r2SCAN+rVV10 gives a top Cu atom (originally bonded to 3 Br) carrying 1 TMEDA (TMEDA = tetramethylethylenediamine) on CuBr(110) (1.78 nm² cell) (remark: the whole slab distorted, so it may not be the real surface) a Bader charge of the Cu atom of 0.61 e, a total Bader charge of the ligands of 0.15 e, an outward displacement of the Cu atom of 1.61 Å, a length of the Cu atom's shortest bond to the surface of 2.41 Å and a number of the Cu atom's remaining bonds to the surface of 2.
DFT (r2SCAN) gives Cu on Ge's site in diamond-cubic Ge [Fd-3m] a Bader charge of the Cu atom (defect charge 0) of -0.08 e.